| crystal | space group | case | functional | remark | result |
|---|---|---|---|---|---|
| gas-phase reaction ZrCp2Et2 → ZrCp2Et + Et | - | - | a collision-limit estimate on r2SCAN-D4//PBE0-D3(BJ) | not checked against measurements | upper limit of log10 k∞ (k∞ in s⁻¹) at 200 °C -1.5; upper limit of log10 k∞ (k∞ in s⁻¹) at 300 °C 2.3; upper limit of log10 k∞ (k∞ in s⁻¹) at 400 °C 5.0 |
| anatase-phase TiO2 in which silicon replaces 3 of the titanium atoms in 8 formula units | - | SG P2, 1 SQS cell, unstressed, ideal-anatase axes a ≤ b, 1 domain, 0 K, const. strain | PBEsol | the same calculation in r2SCAN+rVV10 missed its lab check | static relative permittivity εr (lowest principal value) 21.0; second-largest eigenvalue of the total (electronic + ionic) dielectric tensor 24.5; maximum principal static relative permittivity 32.7 |
| amorphous oxide of In and Zn in the atomic ratio 1:2 | - | O atom (bonded to 2 In and 2 Zn; 3.92 Å from the defect) at interstitial H (charge -1; as a hydroxyl; nearest metals Zn at 2.3 Å, Zn at 2.4 Å, Zn at 2.5 Å, In at 2.8 Å and Zn at 3.0 Å) | LAK on r2SCAN geometries | such values missed their lab check; a learned potential made the glass; metals trap two of the electrons, and in HSE06 such forms are almost never as stable as charge +1 | ¹⁷O QCC (C_Q) 1.73 MHz |
| bixbyite In2O3 | Ia-3 | C on O's site, charge +4, C relaxed off the site, like an interstitial beside a vacancy | r²SCAN | rough, as an atom is too loosely held to be harmonic | C–In stretching force constant for the 5th nearest In among the neighbors of C and of its initial site 0.2 eV/Å² |
| alpha-quartz SiO2 | - | complex formed by the O vacancy and a S atom occupying an O lattice site, spin state with total moment 0 μB for defect charge 0 and 1 μB for defect charge -1 | HISS | the same atoms are lower as another defect; such barriers missed their lab check, and real ones can be far lower | classical electron-capture energy barrier from the crossing of the configuration-coordinate curves, initial charge 0 0.22 eV |
| Si–O bond-breaking reaction of the SiO2 model cluster Si(OSiH3)(OH)2-OSiH3 with HF and AcOH in water | - | associative reaction path, 1 M etchant as a preformed complex, 3 added explicit waters | ωB97M-V/SMD//B3LYP-D4 | this method missed its lab check | electronic part (gas phase) of the Gibbs activation barrier at 25 °C -29.0 kJ/mol; continuum solvation contribution to ΔG‡ at 25 °C 3.3 kJ/mol; contribution of the zero-point energy change to the free energy of activation at 25 °C 14.5 kJ/mol; thermal enthalpy contribution to the Gibbs free energy of activation at 25 °C -5.1 kJ/mol; contribution of the entropy of activation to ΔG‡ at 25 °C (−TΔS‡) 70.6 kJ/mol |
| Si | - | Ta interstitial migration, path: the lowest for long-range travel, charge +1 | HSE06 | - | E_mig 2.33 eV |
| *AlH2F → *AlHF + *H over W(110) | - | - | harmonic transition-state theory on rev-vdW-DF2 | this method missed its lab check on barriers; no saddle, as the path falls straight to the products | log10 of the forward rate constant in s⁻¹ at 200 °C 13.0; log10 of the forward rate constant in s⁻¹ at 300 °C 13.1; log10 of the forward rate constant in s⁻¹ at 400 °C 13.1; log10 of the reverse rate coefficient in s⁻¹ per surface site at 300 °C, for unit coverages of the reacting species 11.6; base-10 logarithm of the reactive sticking coefficient at 300 °C 0.0 |
| electron-impact ion-pair formation of Cr⁺ and S⁻ from gas-phase CrS | - | - | ωB97M-V//ωB97X-D3(BJ) | not checked against measurements; spin-contaminated | thermochemical threshold at 0 K 7.75 eV |
| freestanding (011)-oriented ZrO2 thin film 12 cation layers thick, cut from the ferroelectric orthorhombic Pca2_1 phase | - | c-axis polarization, per 38 Å² cell: 1 extra OH⁻ on the positive side, 1 extra H⁺ on the negative side | r2SCAN+rVV10 | not checked against measurements | tensile surface stress along the 5.27 Å in-plane lattice vector (compression negative) -0.03 N/m; surface stress f⊥ (perpendicular to the 5.27 Å cell edge, positive for tension) 3.82 N/m; abs. shear surface stress (along the 5.27 Å cell axis) 0.10 N/m |
| amorphous phase of InGaZnO4 (270 K/ps quench) | - | Zn atom (bonded to 5 O; 3.03 Å from the defect) at interstitial H (charge +1; as a hydroxyl; nearest metals Ga at 2.3 Å, Ga at 2.7 Å, Zn at 2.7 Å, In at 2.8 Å and Zn at 3.0 Å) | r²SCAN | such values missed their lab check; a learned potential made the glass | ⁶⁷Zn NMR quadrupolar coupling parameter C_Q 21.6 MHz; EFG asymmetry parameter η 0.56 |
| rutile (TiO2) | - | F atom occupying an O lattice site, charge +1, atom: Ti with 5 O at 1.84 to 1.94 Å and 1 F at 2.11 Å, 2.1 Å from the defect | PBEsol ΔSCF on r2SCAN geometries | such values missed their lab check, which had only other elements | Ti 2p core-level shift (CLS) referenced to the ideal bulk crystal -0.05 eV |
| Σ37 (610)[001] symmetric tilt grain boundary in CsCl-type RhAl | - | - | r²SCAN | - | largest cavity radius, center to nearest nucleus 2.29 Å |
| the gas-phase dissociative electron attachment e⁻ + GaBr3(thf) → GaBr2(thf) + Br⁻ | - | thf: tetrahydrofuran | r2SCAN-D4//ωB97X-D3(BJ) | not checked against measurements | thermochemical threshold at 0 K 0.48 eV |
| gas-phase dissociation Bi(NMe2)2 → Bi(NMe2) + NMe2 | - | - | CCSD(T)//ωB97X-D3(BJ) | not checked against measurements; a ground state's spin is unsure | BDE at 0 K 1.45 eV |
| C2H4* on Al-terminated RuAl(100) precovered with 9.3 Al*/nm² | - | supercell area of 1.07 nm² | rev-vdW-DF2 | this method missed its lab check on clean surfaces | adsorption energy (negative values indicate binding) -0.96 eV; change in adsorption energy relative to the clean surface (positive = weaker binding) -0.02 eV |